Formula & Case & Method & Nearest surface Ni distance from adsorbate Si [angstrom] & Shortest bond from adsorbate Si to surface Si [angstrom] & Nearest surface Si distance from adsorbate H [angstrom] & Nearest surface Ni distance from adsorbate H [angstrom] & Longest Si-H bond length in the adsorbate [angstrom] & d_max(Si-Si) within the adsorbate [angstrom] \\
\hline
Si3H8 adsorbed on Ni/Si-terminated NiSi(111) precovered with 1.9 (EtCp) per nm² & 1.54 nm² cell & rev-vdW-DF2 & 2.32 & 2.52 & 1.80 & 1.53 & 1.79 & 2.37 \\